Calculated properties

the reaction between adsorbed cyclopentadienyl and an adsorbed oxygen atom on iridium (111) giving cyclo[CCHCHCHCH] and OH (both adsorbed) was studied in harmonic transition-state theory on rev-vdW-DF2 (remark: this method missed its lab check on barriers), where its log10(kf/s⁻¹) at 200 °C, per site at unit coverages equals -3.2, its log10(kf/s⁻¹) at 300 °C, per site at unit coverages equals -0.3, its log10(kf/s⁻¹) at 400 °C, per site at unit coverages equals 1.8 and its log10 of the backward rate constant in site⁻¹ s⁻¹ at 300 °C and unit coverages equals 6.7.

the reaction CC(O)CHC(C)O* → CC(O)CHCO* + C* on Mo(111) was studied in harmonic transition-state theory on RPBE//rev-vdW-DF2, where its log10 kf(200 °C) in s⁻¹ equals 5.4, its log10 kf(300 °C) in s⁻¹ equals 6.8, its log10 kf(400 °C) in s⁻¹ equals 7.8 and its log10 of the backward rate constant in site⁻¹ s⁻¹ at 300 °C and unit coverages equals 3.1.

the elementary step CH3CH(CH3)NHCCH* → CH3CH(CH3)NCCH* + H* at the Co/Si-terminated (100) surface of CoSi was studied in harmonic transition-state theory on r²SCAN+rVV10//rev-vdW-DF2 (remark: the same calculation in rev-vdW-DF2 missed its lab check on barriers; the slab's lower magnetic state isn't used), where its log10 kf(200 °C) in s⁻¹ equals 4.6, its log10 kf(300 °C) in s⁻¹ equals 6.1, its log10 kf(400 °C) in s⁻¹ equals 7.1, its log10 of the backward rate constant in site⁻¹ s⁻¹ at 300 °C and unit coverages equals 5.1 and its log₁₀ of the surface reaction probability per collision from the gas phase at 300 °C equals 0.0.

Within harmonic transition-state theory on RPBE//rev-vdW-DF2, SiF3CH3* dissociation to CH3* and SiF3* on the silicon-terminated (021) surface of C49-phase TiSi2 (a < c < b setting) is found to have a log10 kf(200 °C) in s⁻¹ of -12.7, a log10 kf(300 °C) in s⁻¹ of -8.5, a log10 kf(400 °C) in s⁻¹ of -5.5, a log10 of the backward rate constant in site⁻¹ s⁻¹ at 300 °C and unit coverages of -8.5 and a log₁₀ of the surface reaction probability per collision from the gas phase at 300 °C of -24.9.

the reaction acac* + CH3OH* → Hacac* + CH3O* on Ru(0001) (Hacac: acetylacetone (enol), acac: acetylacetonate) was studied in harmonic transition-state theory on optB88-vdW//rev-vdW-DF2 (remark: the same calculation in rev-vdW-DF2 missed its lab check on barriers), where its log10(kf/s⁻¹) at 200 °C, per site at unit coverages equals 11.9, its log10(kf/s⁻¹) at 300 °C, per site at unit coverages equals 11.9, its log10(kf/s⁻¹) at 400 °C, per site at unit coverages equals 11.9 and its log10 of the backward rate constant in site⁻¹ s⁻¹ at 300 °C and unit coverages equals 11.7.

NH2N* dissociation to NH2* + N* at the (110) surface of tungsten was studied in harmonic transition-state theory on rev-vdW-DF2 (remark: this method missed its lab check on barriers), where its log10 kf(200 °C) in s⁻¹ equals 9.2, its log10 kf(300 °C) in s⁻¹ equals 9.9, its log10 kf(400 °C) in s⁻¹ equals 10.5 and its log10 of the backward rate constant in site⁻¹ s⁻¹ at 300 °C and unit coverages equals -8.1.

the reaction SiF3CH3* → CH3* + SiF3* on Si-terminated hexagonal MoSi2(10-11) was studied in harmonic transition-state theory on rev-vdW-DF2 (remark: this method missed its lab check on barriers), where its log10 kf(200 °C) in s⁻¹ equals -8.5, its log10 kf(300 °C) in s⁻¹ equals -5.0, its log10 kf(400 °C) in s⁻¹ equals -2.6, its log10 of the backward rate constant in site⁻¹ s⁻¹ at 300 °C and unit coverages equals -6.7 and its log₁₀ of the surface reaction probability per collision from the gas phase at 300 °C equals -18.1.

Within harmonic transition-state theory on RPBE//rev-vdW-DF2, NHN* dissociation to NH* + N* at the (211) surface of rhodium is found to have a log10 kf(200 °C) in s⁻¹ of 8.6, a log10 kf(300 °C) in s⁻¹ of 9.4, a log10 kf(400 °C) in s⁻¹ of 10.0 and a log10 of the backward rate constant in site⁻¹ s⁻¹ at 300 °C and unit coverages of 0.0.

the reaction RuCp2* → Ru(Cp)* + (Cp)* on Al-terminated RuAl(100) was studied in harmonic transition-state theory on r²SCAN+rVV10//rev-vdW-DF2 (remark: the same calculation in rev-vdW-DF2 missed its lab check on barriers; the saddle is mainly another motion than the bond's breaking), where its log10 kf(200 °C) in s⁻¹ equals -7.5, its log10 kf(300 °C) in s⁻¹ equals -4.1, its log10 kf(400 °C) in s⁻¹ equals -1.8, its log10 of the backward rate constant in site⁻¹ s⁻¹ at 300 °C and unit coverages equals -19.2 and its log₁₀ of the surface reaction probability per collision from the gas phase at 300 °C equals -15.1.

CH2CCH* → CH2* + CHC* on Si-terminated IrSi(011) (lattice parameters b < a < c) was studied in harmonic transition-state theory on RPBE//rev-vdW-DF2, where its log10 kf(200 °C) in s⁻¹ equals 0.1, its log10 kf(300 °C) in s⁻¹ equals 2.5, its log10 kf(400 °C) in s⁻¹ equals 4.1 and its log10 of the backward rate constant in site⁻¹ s⁻¹ at 300 °C and unit coverages equals 5.6.

Within harmonic transition-state theory on RPBE//rev-vdW-DF2, the reaction CH3C(CH2)NC(CH3)NC(CH3)CH3* → CH3C(CH2)NC(CH3)NC(CH2)CH3* + H* on Ni-terminated δ-Ni2Si(100) (axes b < a < c) is found to have a log10 kf(200 °C) in s⁻¹ of 8.5, a log10 kf(300 °C) in s⁻¹ of 9.2, a log10 kf(400 °C) in s⁻¹ of 9.8, a log10 of the backward rate constant in site⁻¹ s⁻¹ at 300 °C and unit coverages of 6.7 and a log₁₀ of the surface reaction probability per collision from the gas phase at 300 °C of -5.7.

Within harmonic transition-state theory on optB88-vdW//rev-vdW-DF2, Ti(CH3)* dissociation to Ti* + CH3* over Al-terminated Al3Ti(110) (remark: the same calculation in rev-vdW-DF2 missed its lab check on barriers) is found to have a log10 kf(200 °C) in s⁻¹ of 3.3, a log10 kf(300 °C) in s⁻¹ of 5.1, a log10 kf(400 °C) in s⁻¹ of 6.3 and a log10 of the backward rate constant in site⁻¹ s⁻¹ at 300 °C and unit coverages of 8.9.

the reaction Co(EtCp)* + H* → Co* + EtCpH* on Si-terminated CoSi2(111) (EtCpH: 1-ethylcyclopentadiene) was studied in harmonic transition-state theory on optB88-vdW//rev-vdW-DF2 (remark: the same calculation in rev-vdW-DF2 missed its lab check on barriers; the saddle is only one stage's, and another may be higher; DFT didn't follow the whole path; the saddle is mainly another motion than the bond's breaking), where its log10(kf/s⁻¹) at 200 °C, per site at unit coverages equals -6.0, its log10(kf/s⁻¹) at 300 °C, per site at unit coverages equals -2.6, its log10(kf/s⁻¹) at 400 °C, per site at unit coverages equals -0.3 and its log10 of the backward rate constant in site⁻¹ s⁻¹ at 300 °C and unit coverages equals 8.2.

Within harmonic transition-state theory on rev-vdW-DF2, NiCl2* → NiCl* + Cl* on the Si-terminated NiSi2(111) surface (remark: this method missed its lab check on barriers; it probably has a faster way to split) is found to have a log10 kf(200 °C) in s⁻¹ of 11.7, a log10 kf(300 °C) in s⁻¹ of 11.8, a log10 kf(400 °C) in s⁻¹ of 11.8, a log10 of the backward rate constant in site⁻¹ s⁻¹ at 300 °C and unit coverages of 4.2 and a log₁₀ of the surface reaction probability per collision from the gas phase at 300 °C of 0.0.

Al–acac bond scission (Al(acac)(CH3)2* → Al(CH3)2* + acac*) over Al/Co-terminated CoAl(110) (acac: acetylacetonate) was studied in harmonic transition-state theory on rev-vdW-DF2 (remark: this method missed its lab check on barriers; the program warned about an electronic state; only an estimate, as no saddle converged), where its log10 kf(200 °C) in s⁻¹ equals 3.8, its log10 kf(300 °C) in s⁻¹ equals 5.6, its log10 kf(400 °C) in s⁻¹ equals 6.9, its log10 of the backward rate constant in site⁻¹ s⁻¹ at 300 °C and unit coverages equals 9.7 and its log₁₀ of the surface reaction probability per collision from the gas phase at 300 °C equals 0.0.

the reaction B2* → 2 B* on Ru/Si-terminated CsCl-type RuSi(110) was studied in harmonic transition-state theory on RPBE//rev-vdW-DF2, where its log10 kf(200 °C) in s⁻¹ equals 5.4, its log10 kf(300 °C) in s⁻¹ equals 6.8, its log10 kf(400 °C) in s⁻¹ equals 7.7 and its log10 of the backward rate constant in site⁻¹ s⁻¹ at 300 °C and unit coverages equals 11.5.

SiCl4* dissociation to SiCl3* + Cl* at the (111) surface of copper was studied in harmonic transition-state theory on RPBE//rev-vdW-DF2 (remark: the reactant is unbound in this method, so this means little), where its log10 kf(200 °C) in s⁻¹ equals -0.8, its log10 kf(300 °C) in s⁻¹ equals 1.6 and its log10 kf(400 °C) in s⁻¹ equals 3.3.

the reaction CpH* → (Cp)* + H* on Ni/Si-terminated NiSi(111) was studied in harmonic transition-state theory on rev-vdW-DF2 (remark: this method missed its lab check on barriers), where its log10 kf(200 °C) in s⁻¹ equals 5.5, its log10 kf(300 °C) in s⁻¹ equals 6.9, its log10 kf(400 °C) in s⁻¹ equals 7.9, its log10 of the backward rate constant in site⁻¹ s⁻¹ at 300 °C and unit coverages equals 2.6 and its log₁₀ of the surface reaction probability per collision from the gas phase at 300 °C equals 0.0.

Within harmonic transition-state theory on optB88-vdW//rev-vdW-DF2, the reaction N2O* → NO* + N* on Ni(111) (remark: the same calculation in rev-vdW-DF2 missed its lab check on barriers) is found to have a log10 kf(200 °C) in s⁻¹ of 9.5, a log10 kf(300 °C) in s⁻¹ of 10.2, a log10 kf(400 °C) in s⁻¹ of 10.7, a log10 of the backward rate constant in site⁻¹ s⁻¹ at 300 °C and unit coverages of -3.9 and a log₁₀ of the surface reaction probability per collision from the gas phase at 300 °C of -1.1.

Within harmonic transition-state theory on rev-vdW-DF2, the reaction SiBrI2* → SiI2* + Br* on Si-terminated TiSi(210) (axes b < c < a) (remark: this method missed its lab check on barriers; no saddle was found on the path) is found to have a log10 kf(200 °C) in s⁻¹ of 12.5, a log10 kf(300 °C) in s⁻¹ of 12.7 and a log10 kf(400 °C) in s⁻¹ of 12.8.

Within harmonic transition-state theory on RPBE//rev-vdW-DF2, the surface reaction Mo(NH)I2(ads) → Mo(HI)NI(ads) on Mo/N-terminated β-Mo2N(001) (remark: the program warned about an electronic state; only an estimate, as no saddle converged; a reactant or product has no intact minimum) is found to have a log10 kf(200 °C) in s⁻¹ of -12.3, a log10 kf(300 °C) in s⁻¹ of -7.8 and a log10 kf(400 °C) in s⁻¹ of -4.6.